Simulation summary

Within DFT (r2SCAN), t-Hf0.5Zr0.5O2 (space group P42/nmc) co-doped with 3.12% Al and 3.12% Sc on cation sites plus 1.56% compensating V_O per O site (relaxed lattice parameters and positions (zero stress), one Hf15Zr15AlScO63 SQS, no configurational averaging) (remark: the same calculation in r2SCAN+rVV10 missed its lab check) is found to have an energy relative to the polar o-phase (Pca2_1) of 23.9 meV per formula unit. Within HSE06-D3(BJ) on r2SCAN+rVV10 geometries, a bilayer of PtSSe (S-Pt-Se from the bottom) on PtSe2 in AbC CaB stacking (sites lettered from the bottom, anions in capitals, strained to a common lattice) (remark: not checked against measurements) is found to have an out-of-plane potential difference (top minus bottom, in vacuum) of 726.3 mV. F⁻-induced Si–O bond scission in the SiO2 model cluster SiF3-OSiH3 in water (1 extra explicit H2O, 1 M etchant, associative mechanism) was studied in r2SCAN-D4/SMD//B3LYP-D4 (remark: this method missed its lab check; with so few waters the separated reactants lie too high, so the etchant seems too reactive), where its free energy of the Si–O bond-breaking transition state TS4 relative to the isolated reactants at 25 °C equals -35.9 kJ/mol and its Gibbs free energy of the product complex relative to the separated reactants at 25 °C equals -68.7 kJ/mol. Within DFT (r2SCAN), an O atom (bonded to 4 In; 3.00 Å from the defect) at an O vacancy with one H 2.8 Å away (charge -1; as H on metal; the missing O was bonded to 3 In; the metals nearest to the vacant site are In at 1.4 Å, Zn at 2.0 Å, Zn at 2.4 Å, In at 2.5 Å and Zn at 3.2 Å) in amorphous In-Zn oxide (In:Zn = 2:1) (remark: such values missed their lab check; a learned potential made the glass; the structure isn't a minimum in HSE06; it may ionize in a larger cell; metals trap two of the electrons, and in HSE06 such forms are almost never as stable as charge +1) is found to have a NQCC C_Q for ¹⁷O of -2.06 MHz and an electric-field-gradient (EFG) asymmetry η of 0.24.